compound	system	method	remark	ground-state Bader charge of In [e]	atoms-in-molecules (AIM) charge on In with the core vacancy present and its charge counted [e]	spread of the In 3d5/2 initial-state shifts across like atoms (highest minus lowest) [eV]
fluorinated bixbyite In2O3(111) slab with 10.1 F atoms per nm² of surface	surface In atom (bonded to 2 F and 4 O; 2.1 Å below the surface's top heavy atom; one of 7 alike)	r2SCAN on r2SCAN+rVV10 geometries	one of several forms of this termination	2.03	2.48	0.61